DFT results

When Hf3SnO8 (P2) is calculated with r2SCAN meta-GGA (remark: signs depend on the cell's orientation), the ionic contribution to the electro-optic coefficient r22 is 1.42 pm/V, the ionic contribution to the electro-optic coefficient r63 is -0.59 pm/V, the ionic contribution to the electro-optic coefficient r43 is 0.51 pm/V, the ionic contribution to the electro-optic coefficient r32 is 0.44 pm/V, the ionic contribution to the electro-optic coefficient r12 is -0.37 pm/V and the ionic contribution to the electro-optic coefficient r61 is 0.18 pm/V. When cubic zinc selenide is calculated with r2SCAN meta-GGA (remark: signs depend on the cell's orientation), the ionic contribution to the electro-optic coefficient r41 is -0.22 pm/V.